DFT results

compound  symmetry  system  method  remark  result  measured
tetragonal Zr2HfN3(110) surface  I4/mmm, #139  4.5 Å thick film  DFT (PBE)  doubtful: it includes the strain energy of another functional's geometry  γ_surf 1.49 J m⁻²  -
hexagonal WNbS4  P-6m2, #187  Sb-on-S substitution (SbS) (next to 3 Nb), 25% Sb-doped  PBE+D3(BJ)  -  DOS within ~0.4 eV of E_F 0.232 states/eV per atom  -
Al2Ga4Se3S3  -  sheet  RPBE  doubtful  ionization potential 5.89 eV  -
wurtzite copper(I) chloride(10-10) surface  -  9.9 Å thick film  DFT (PBEsol)  doubtful: it includes the strain energy of another functional's geometry  γ_surf -0.03 J m⁻²  -
C15 NbCr2  Fd-3m  neutral Nb vacancy, 24-atom cell  DFT (PBE)  -  average outward displacement of the defect's nearest neighbors -0.038 Å; maximum atomic displacement in the host lattice 0.084 Å  -
ScFeCl6  -  sheet  DFT (PBE)  -  average in-plane Young's modulus of the sheet 20.05 N/m; maximum atom-resolved spin moment 3.867 μB  -
Al2CO  P-6m2  neutral C vacancy, 32-atom cell  DFT (PBEsol)  doubtful  net spin magnetic moment per cell 0.374 μB; maximum atom-resolved spin moment 0.037 μB  -
rhombohedral Pd2KO3  R-3m, #166  N-on-O substitution (NO), sublattice concentration 1/12  DFT (PBE)  -  net spin magnetic moment per cell 0.925 μB; maximum atom-resolved spin moment 0.215 μB  -
monoclinic hafnium diselenide (HfSe2)  P2_1/c, #14  (001) face, 12.9 Å thick film  r2SCAN meta-GGA  -  ionization potential 5.57 eV  -
perovskite barium zirconium sulfide(001) surface  -  13.9 Å thick film  DFT (PBEsol)  -  average distance from each atom to its closest neighbor 2.574 Å; film thickness (nucleus to nucleus) 13.13 Å; shortest interatomic contact 2.346 Å  -
orthorhombic La3SrSi8  C222, #21  -  DFT (PBEsol)  -  DOS within ~0.4 eV of E_F 0.444 states/eV per atom  -
alpha-lead(II) oxide  -  free-standing 2D crystal, 4-layer-thick film  vdW-DF-C09  -  calculated band gap E_g 1.34 eV  bulk PbO (litharge (α, tetragonal), P4/nmm): band gap = 1.9 eV